DFT results

r2SCAN+rVV10 run on Tl(0001) on Al-ended Ti2AlC(0001) (211 MAX structure) finished: work of separation = 1.17 J/m², work of adhesion (at most twice the metal's surface energy) = 0.94 J/m², contact angle = 0 degrees, spacing = 2.62 Å
r2SCAN+rVV10 run on W₂C(101)/Zr(0001) interface (remark: this method failed its lab check) finished: work of separation = 4.82 J/m², work of adhesion (at most twice the metal's surface energy) = 3.90 J/m², contact angle = 0 degrees